amorphous SiO2 surface with an OH density of 4.1 nm⁻², reaction OH* + AcOH → OAc* + H2O (AcOH = acetic acid), A = 1.45 nm², P = 10 Pa by transition-state theory on rev-vdW-DF2//r2SCAN+rVV10 (remark: this method missed its lab check on sticking probabilities; one patch of a glass that a learned potential made; the slab has a lower form) → Arrhenius activation energy for reaction from the adsorbed state (250 °C) 1.00 eV, base-10 logarithm of the unimolecular rate constant from the adsorbed state in s⁻¹ at 250 °C 2.6, log10 of the backward rate constant (s⁻¹) at 250 °C 6.8, log10 γ (γ = reaction probability per collision) at 250 °C -6.1
bare TiN(100) compared with a-Si3N4 terminated by 4.3 NH2 and 4.3 NH groups per nm², initial uptake of RuO4 after the inhibitor bis(dimethylamino)dimethylsilane (100 Pa; a full layer wherever it stays), under 10 Pa of precursor by transition-state theory on optB88-vdW//r2SCAN+rVV10 (no better than guessing on published processes) (remark: r2SCAN+rVV10 missed its lab check on sticking probabilities; first steps on ideal surfaces, not a film's selectivity; one patch of a glass that a learned potential made; the slab has a lower form; this approach missed its lab check on selectivity; uptake on TiN(100) may be too high) → log₁₀ of the uptake-rate ratio of TiN(100) to Si3N4 at 150 °C 7.9, log₁₀ of the uptake-rate ratio of TiN(100) to Si3N4 at 250 °C 7.3